Relaxed structures from a DFT study of Ti on Ga's site at the As core of the Lomer edge dislocation in GaAs (F-43m)

They can include metastable forms and reference structures, such as a clean host or a free molecule. Learned potentials proposed many of the starting structures, and made any amorphous part.

The defect in the dipole's cell (As280Ga279Ti, net moment 1 μB), relaxed in r2SCAN:
560
Lattice="19.9079 -20.1493 -2.0116 19.9108 20.1493 1.9971 0 0 16.0337" pbc="T T T"
Ga 19.938 -18.002 -0.007
As 22.036 -16.567 -0.008
As 18.058 -16.513 -0.007
Ga 20.435 -12.252 -0.008
Ga 24.429 -12.287 -0.009
Ga 16.539 -12.142 -0.006
Ga 12.624 -11.98 -0.005
As 26.51 -10.89 -0.01
As 18.527 -10.756 -0.006
As 22.45 -10.816 -0.009
As 10.609 -10.674 -0.004
As 14.632 -10.68 -0.006
Ga 8.634 -6.67 -0.003
Ga 12.598 -6.673 -0.005
Ga 16.499 -6.563 -0.005
Ga 20.368 -6.479 -0.008
Ga 24.38 -6.475 -0.01
Ga 28.474 -6.387 -0.012
Ga 32.585 -6.384 -0.012
As 10.617 -5.358 -0.004
As 6.729 -5.219 -0.003
As 14.505 -5.223 -0.005
As 18.358 -5.037 -0.006
As 22.321 -5.034 -0.008
As 26.363 -4.986 -0.011
As 34.692 -4.974 -0.012
As 30.53 -4.864 -0.013
Ga 9.404 -1.233 -0.004
Ga 11.839 -1.234 -0.004
Ga 5.554 -0.819 -0.001
Ga 15.692 -0.819 -0.006
Ga 1.538 -0.74 0
Ga 19.722 -0.733 -0.002
Ga 23.776 -0.716 -0.022
Ga 27.858 -0.671 -0.044
Ga 37.318 -0.696 -0.013
Ga 33.223 -0.618 -0.011
As 19.549 -19.404 1.997
Ga 18.283 -15.097 1.996
Ga 22.252 -15.143 1.996
As 20.322 -13.675 1.996
As 24.343 -13.741 1.995
As 16.468 -13.52 1.998
Ga 18.527 -9.362 1.997
Ga 22.453 -9.371 1.995
Ga 26.501 -9.4 1.994
Ga 10.613 -9.33 2
Ga 14.624 -9.333 1.998
As 8.607 -8.012 2.001
As 12.622 -8.016 1.999
As 16.576 -7.934 1.998
As 20.469 -7.903 1.996
As 24.465 -7.935 1.994
As 28.514 -7.883 1.993
Ga 10.62 -4.026 2
Ga 6.849 -3.858 2.001
Ga 14.392 -3.861 1.999
Ga 18.169 -3.622 1.997
Ga 22.14 -3.601 1.995
Ga 26.237 -3.531 1.994
Ga 34.828 -3.518 1.992
Ga 30.529 -3.372 1.993
As 8.796 -2.507 2
As 12.445 -2.51 2
As 5.122 -2.211 2.003
As 16.118 -2.213 1.998
As 20.063 -2.149 1.997
As 24.076 -2.133 1.995
As 36.989 -2.116 1.991
As 28.242 -2.04 1.994
As 32.824 -2.025 1.992
Ga 8.184 1.911 2.002
Ga 13.06 1.91 1.998
Ga 4.049 2.099 2.004
Ga 17.199 2.099 1.997
Ti 25.001 2.094 1.998
Ga 21.24 2.182 1.996
Ga 35.902 2.209 1.99
Ga 28.712 2.647 1.994
Ga 32.224 2.697 1.992
As 10.62 3.104 2
As 6.238 3.466 2.002
As 15.005 3.467 1.999
As 19.115 3.591 1.997
As 23.059 3.773 1.996
As 26.658 3.907 1.995
As 34.257 3.935 1.992
As 30.453 4.258 1.993
Ga 8.6 7.713 2.001
Ga 12.635 7.715 2
Ga 16.71 7.868 1.998
Ga 20.694 7.919 1.996
Ga 24.592 8.017 1.995
Ga 28.503 8.172 1.994
As 10.617 9.238 2
As 14.63 9.264 1.999
As 18.681 9.349 1.998
As 22.607 9.406 1.995
As 26.5 9.478 1.995
Ga 24.645 13.591 1.995
Ga 16.764 13.684 1.999
Ga 20.774 13.679 1.997
As 18.823 15.126 1.998
As 22.787 15.116 1.996
Ga 19.945 -18.003 4.001
As 22.04 -16.566 4
As 18.067 -16.513 4.001
Ga 20.435 -12.252 4
Ga 24.429 -12.287 3.999
Ga 16.539 -12.143 4.002
Ga 12.622 -11.983 4
As 26.51 -10.89 3.998
As 18.527 -10.756 4.002
As 22.45 -10.816 3.999
As 10.609 -10.675 4.003
As 14.63 -10.682 4.001
Ga 8.635 -6.67 4.005
Ga 12.599 -6.673 4.003
Ga 16.499 -6.563 4.002
Ga 20.368 -6.479 4
Ga 24.38 -6.475 3.999
Ga 28.474 -6.388 3.999
Ga 32.585 -6.384 3.997
As 10.617 -5.358 4.004
As 6.73 -5.219 4.005
As 14.505 -5.223 4.003
As 18.358 -5.037 4
As 22.321 -5.034 4
As 26.363 -4.986 3.999
As 34.692 -4.974 3.996
As 30.53 -4.865 3.999
Ga 9.404 -1.233 4.004
Ga 11.84 -1.234 4.004
Ga 5.554 -0.819 4.006
Ga 15.692 -0.819 4.001
Ga 1.538 -0.74 4.007
Ga 19.722 -0.733 3.995
Ga 23.775 -0.717 4.013
Ga 27.86 -0.671 4.033
Ga 37.318 -0.696 3.994
Ga 33.222 -0.618 3.995
As 7.752 0.531 4.006
As 13.492 0.53 4.003
As 3.675 0.695 4.008
As 17.573 0.696 4.001
As 21.626 0.754 3.993
As 25.716 0.752 4.046
As 35.421 0.818 3.995
As 29.279 1.324 4.001
As 31.762 1.35 3.994
Ga 10.618 4.63 4.004
Ga 6.4 4.908 4.006
Ga 14.833 4.909 4.002
Ga 18.884 5.013 4.004
Ga 22.812 5.112 4.023
Ga 26.664 5.303 3.992
Ga 34.364 5.306 3.995
Ga 30.507 5.57 3.992
As 8.581 6.209 4.005
As 12.653 6.21 4.003
As 16.794 6.414 4.002
As 20.785 6.515 4.016
As 24.66 6.649 4.006
As 28.501 6.836 3.997
As 32.52 6.829 3.992
Ga 10.619 10.741 4.004
Ga 14.643 10.754 4.004
Ga 18.685 10.792 4.004
Ga 22.611 10.797 4.001
Ga 26.515 10.822 3.999
As 16.675 12.225 4.004
As 24.564 12.223 4
As 12.632 12.269 4.004
As 20.67 12.256 4.002
Ga 22.983 16.529 4.001
Ga 19.011 16.557 4.002
As 21.093 18.004 4.001
As 19.551 -19.403 6.005
Ga 18.286 -15.097 6.005
Ga 22.254 -15.143 6.004
As 20.324 -13.675 6.004
As 24.344 -13.741 6.003
As 16.472 -13.519 6.007
Ga 18.527 -9.362 6.005
Ga 22.452 -9.371 6.003
Ga 26.501 -9.401 6.003
Ga 10.614 -9.331 6.008
Ga 14.623 -9.334 6.005
As 8.608 -8.011 6.01
As 12.622 -8.016 6.007
As 16.576 -7.934 6.006
As 20.469 -7.903 6.004
As 24.464 -7.936 6.003
As 28.514 -7.885 6.003
Ga 10.619 -4.025 6.008
Ga 6.848 -3.858 6.009
Ga 14.39 -3.861 6.007
Ga 18.167 -3.621 6.003
Ga 22.131 -3.607 6.006
Ga 26.231 -3.537 6.007
Ga 34.829 -3.517 6
Ga 30.538 -3.38 6.01
As 8.795 -2.508 6.008
As 12.444 -2.51 6.008
As 5.123 -2.211 6.011
As 16.116 -2.213 6.006
As 20.059 -2.145 6.002
As 24.064 -2.139 6.015
As 28.25 -2.061 6.026
As 36.989 -2.115 5.999
As 32.825 -2.024 6
Ga 8.184 1.91 6.01
Ga 13.056 1.91 6.006
Ga 4.051 2.099 6.012
Ga 17.188 2.099 6.004
Ga 21.204 2.148 6.001
Ga 25.137 2.194 6.01
Ga 35.917 2.206 5.998
Ga 28.788 2.673 5.998
Ga 32.254 2.683 6
As 10.619 3.104 6.008
As 6.239 3.466 6.01
As 14.999 3.466 6.006
As 19.106 3.585 6.004
As 23.074 3.646 5.996
As 26.768 3.93 5.999
As 34.277 3.933 6
As 30.517 4.275 6
Ga 8.601 7.713 6.009
Ga 12.635 7.714 6.008
Ga 16.711 7.867 6.008
Ga 20.691 7.924 6.02
Ga 24.597 8.02 6.01
Ga 28.504 8.171 6.002
As 10.618 9.237 6.009
As 14.631 9.264 6.008
As 18.679 9.351 6.012
As 22.608 9.406 6.008
As 26.503 9.48 6.006
Ga 24.646 13.592 6.004
Ga 16.764 13.685 6.008
Ga 20.774 13.68 6.006
As 18.823 15.126 6.006
As 22.787 15.117 6.005
Ga 19.946 -18.003 8.01
As 22.041 -16.566 8.008
As 18.069 -16.512 8.009
Ga 20.436 -12.252 8.009
Ga 24.429 -12.288 8.007
Ga 16.541 -12.142 8.011
Ga 12.627 -11.979 8.012
As 26.511 -10.891 8.006
As 18.528 -10.756 8.01
As 22.45 -10.817 8.007
As 10.612 -10.673 8.013
As 14.634 -10.678 8.011
Ga 8.636 -6.669 8.014
Ga 12.598 -6.674 8.012
Ga 16.498 -6.564 8.01
Ga 20.366 -6.481 8.009
Ga 24.377 -6.478 8.008
Ga 28.472 -6.39 8.008
Ga 32.587 -6.387 8.008
As 10.618 -5.357 8.013
As 6.731 -5.218 8.013
As 14.505 -5.223 8.012
As 18.357 -5.037 8.008
As 22.318 -5.036 8.01
As 26.359 -4.989 8.011
As 34.691 -4.973 8.004
As 30.532 -4.87 8.011
Ga 9.402 -1.235 8.012
Ga 11.837 -1.236 8.013
Ga 5.554 -0.819 8.015
Ga 15.683 -0.821 8.01
Ga 1.539 -0.74 8.016
Ga 19.698 -0.742 8.008
Ga 23.729 -0.705 8.009
Ga 37.321 -0.696 8.003
Ga 27.827 -0.629 8.008
Ga 33.229 -0.621 8.005
As 7.752 0.531 8.014
As 13.486 0.53 8.011
As 3.676 0.696 8.016
As 17.56 0.695 8.009
As 21.592 0.745 8.007
As 25.622 0.812 8.015
As 35.425 0.818 8.003
As 29.28 1.341 8.006
As 31.768 1.345 8.004
Ga 10.619 4.63 8.012
Ga 6.402 4.908 8.014
Ga 14.835 4.908 8.011
Ga 18.889 5.009 8.009
Ga 22.853 5.056 8.006
Ga 26.677 5.303 8.005
Ga 34.368 5.306 8.004
Ga 30.521 5.576 8.005
As 8.582 6.209 8.013
As 12.654 6.21 8.012
As 16.799 6.411 8.011
As 20.815 6.481 8.01
As 24.666 6.634 8.008
As 28.512 6.836 8.006
As 32.53 6.836 8.004
Ga 10.62 10.74 8.013
Ga 14.644 10.753 8.013
Ga 18.685 10.792 8.015
Ga 22.612 10.799 8.011
Ga 26.517 10.824 8.01
As 16.675 12.226 8.013
As 24.565 12.224 8.009
As 12.632 12.268 8.013
As 20.67 12.257 8.011
Ga 22.983 16.53 8.009
Ga 19.011 16.558 8.01
As 21.093 18.005 8.009
As 19.552 -19.403 10.014
Ga 18.286 -15.096 10.014
Ga 22.254 -15.143 10.013
As 20.324 -13.675 10.013
As 24.344 -13.741 10.012
As 16.472 -13.519 10.015
Ga 18.526 -9.363 10.015
Ga 22.451 -9.373 10.012
Ga 26.5 -9.403 10.011
Ga 10.613 -9.331 10.018
Ga 14.623 -9.334 10.017
As 8.608 -8.011 10.017
As 12.622 -8.015 10.017
As 16.576 -7.933 10.016
As 20.468 -7.905 10.013
As 24.463 -7.939 10.011
As 28.513 -7.887 10.01
Ga 10.619 -4.026 10.017
Ga 6.848 -3.858 10.018
Ga 14.389 -3.862 10.016
Ga 18.163 -3.625 10.013
Ga 22.131 -3.602 10.012
Ga 26.223 -3.528 10.011
Ga 34.829 -3.519 10.009
Ga 30.531 -3.37 10.01
As 8.794 -2.508 10.017
As 12.443 -2.51 10.018
As 5.122 -2.211 10.02
As 16.114 -2.213 10.014
As 20.053 -2.149 10.013
As 24.061 -2.125 10.012
As 36.99 -2.115 10.007
As 28.225 -2.032 10.011
As 32.826 -2.024 10.009
Ga 8.184 1.91 10.019
Ga 13.054 1.91 10.015
Ga 4.052 2.098 10.021
Ga 17.184 2.098 10.014
Ga 21.195 2.146 10.013
Ga 25.125 2.207 10.012
Ga 35.919 2.206 10.007
Ga 28.788 2.678 10.011
Ga 32.256 2.682 10.009
As 10.618 3.105 10.017
As 6.239 3.466 10.019
As 14.997 3.466 10.015
As 19.102 3.585 10.014
As 23.068 3.641 10.013
As 26.767 3.932 10.011
As 34.278 3.933 10.009
As 30.521 4.276 10.01
Ga 8.601 7.713 10.018
Ga 12.637 7.713 10.016
Ga 16.714 7.865 10.015
Ga 20.705 7.904 10.013
Ga 24.597 8.011 10.012
Ga 28.508 8.171 10.011
As 10.619 9.236 10.017
As 14.633 9.262 10.016
As 18.689 9.341 10.015
As 22.611 9.401 10.012
As 26.503 9.475 10.012
Ga 24.647 13.594 10.011
Ga 16.763 13.687 10.015
Ga 20.774 13.681 10.014
As 18.823 15.127 10.014
As 22.787 15.118 10.013
Ga 19.945 -18.003 12.018
As 22.04 -16.566 12.017
As 18.068 -16.513 12.018
Ga 20.434 -12.253 12.018
Ga 24.429 -12.288 12.016
Ga 16.539 -12.143 12.02
Ga 12.622 -11.983 12.024
As 26.51 -10.891 12.015
As 18.527 -10.756 12.019
As 22.45 -10.817 12.017
As 10.609 -10.674 12.023
As 14.631 -10.681 12.021
Ga 8.635 -6.67 12.022
Ga 12.598 -6.673 12.021
Ga 16.499 -6.562 12.02
Ga 20.366 -6.481 12.016
Ga 24.377 -6.478 12.014
Ga 28.472 -6.39 12.013
Ga 32.587 -6.387 12.011
As 10.617 -5.358 12.021
As 6.729 -5.219 12.022
As 14.505 -5.223 12.021
As 18.358 -5.036 12.02
As 22.318 -5.036 12.014
As 26.359 -4.989 12.011
As 34.692 -4.975 12.013
As 30.532 -4.87 12.009
Ga 9.402 -1.235 12.021
Ga 11.836 -1.236 12.022
Ga 5.554 -0.819 12.024
Ga 15.683 -0.821 12.019
Ga 1.539 -0.74 12.025
Ga 19.697 -0.743 12.018
Ga 23.729 -0.705 12.015
Ga 37.321 -0.697 12.012
Ga 27.827 -0.629 12.013
Ga 33.23 -0.621 12.013
As 7.751 0.53 12.023
As 13.486 0.53 12.02
As 3.676 0.696 12.025
As 17.56 0.695 12.018
As 21.591 0.745 12.018
As 25.622 0.812 12.01
As 35.426 0.818 12.011
As 29.279 1.341 12.015
As 31.768 1.345 12.015
Ga 10.619 4.63 12.022
Ga 6.401 4.908 12.023
Ga 14.835 4.909 12.02
Ga 18.889 5.009 12.019
Ga 22.853 5.056 12.02
Ga 26.677 5.303 12.018
Ga 34.368 5.306 12.013
Ga 30.521 5.575 12.016
As 8.582 6.209 12.022
As 12.655 6.209 12.021
As 16.799 6.412 12.019
As 20.815 6.482 12.017
As 24.666 6.635 12.016
As 28.512 6.836 12.016
As 32.53 6.836 12.014
Ga 10.62 10.739 12.021
Ga 14.645 10.751 12.02
Ga 18.685 10.793 12.014
Ga 22.612 10.799 12.014
Ga 26.516 10.824 12.013
As 16.675 12.226 12.017
As 24.565 12.224 12.014
As 12.634 12.264 12.021
As 20.67 12.257 12.016
Ga 22.983 16.529 12.018
Ga 19.011 16.558 12.019
As 21.093 18.005 12.018
As 19.549 -19.404 14.022
Ga 18.283 -15.097 14.023
Ga 22.252 -15.143 14.022
As 20.322 -13.676 14.022
As 24.343 -13.741 14.02
As 16.468 -13.52 14.024
Ga 18.527 -9.362 14.023
Ga 22.452 -9.371 14.02
Ga 26.5 -9.401 14.019
Ga 10.613 -9.33 14.026
Ga 14.624 -9.333 14.024
As 8.606 -8.012 14.026
As 12.622 -8.015 14.025
As 16.576 -7.933 14.024
As 20.469 -7.903 14.022
As 24.464 -7.936 14.019
As 28.513 -7.884 14.018
Ga 10.619 -4.026 14.026
Ga 6.848 -3.859 14.027
Ga 14.39 -3.861 14.025
Ga 18.167 -3.621 14.025
Ga 22.13 -3.607 14.018
Ga 26.23 -3.537 14.014
Ga 34.829 -3.519 14.017
Ga 30.538 -3.38 14.01
As 8.795 -2.508 14.026
As 12.444 -2.51 14.026
As 5.122 -2.211 14.028
As 16.116 -2.213 14.023
As 20.059 -2.145 14.025
As 24.064 -2.139 14.009
As 28.249 -2.06 13.996
As 36.99 -2.116 14.016
As 32.826 -2.024 14.017
Ga 8.184 1.91 14.027
Ga 13.056 1.91 14.024
Ga 4.051 2.099 14.029
Ga 17.188 2.099 14.023
Ga 21.204 2.149 14.024
Ga 25.137 2.194 14.016
Ga 35.917 2.206 14.016
Ga 28.787 2.673 14.024
Ga 32.254 2.683 14.019
As 10.619 3.104 14.026
As 6.239 3.466 14.027
As 14.999 3.466 14.024
As 19.105 3.585 14.024
As 23.074 3.646 14.03
As 26.767 3.93 14.024
As 34.277 3.933 14.018
As 30.517 4.275 14.02
Ga 8.6 7.713 14.026
Ga 12.635 7.714 14.025
Ga 16.711 7.866 14.022
Ga 20.691 7.924 14.007
Ga 24.596 8.021 14.014
Ga 28.504 8.171 14.02
As 10.618 9.236 14.026
As 14.631 9.263 14.024
As 18.679 9.352 14.017
As 22.608 9.406 14.017
As 26.503 9.48 14.017
Ga 24.646 13.592 14.02
Ga 16.764 13.684 14.023
Ga 20.774 13.679 14.021
As 18.823 15.126 14.022
As 22.787 15.117 14.021
As 7.752 0.531 16.032
As 13.491 0.53 16.028
As 3.675 0.695 16.033
As 17.573 0.696 16.026
As 21.625 0.754 16.032
As 25.715 0.754 15.981
As 35.421 0.818 16.019
As 29.278 1.323 16.021
As 31.762 1.349 16.025
Ga 10.618 4.629 16.03
Ga 6.401 4.908 16.032
Ga 14.833 4.909 16.028
Ga 18.884 5.013 16.024
Ga 22.812 5.112 16.002
Ga 26.663 5.303 16.032
Ga 34.363 5.306 16.022
Ga 30.507 5.57 16.028
As 8.581 6.209 16.031
As 12.653 6.21 16.029
As 16.794 6.414 16.028
As 20.785 6.515 16.011
As 24.66 6.649 16.018
As 28.501 6.835 16.025
As 32.52 6.829 16.026
Ga 10.619 10.741 16.029
Ga 14.643 10.753 16.028
Ga 18.685 10.791 16.026
Ga 22.611 10.797 16.023
Ga 26.515 10.823 16.024
As 16.675 12.225 16.027
As 24.564 12.223 16.024
As 12.632 12.269 16.029
As 20.67 12.257 16.025
Ga 22.983 16.528 16.026
Ga 19.011 16.557 16.027
As 21.093 18.004 16.026
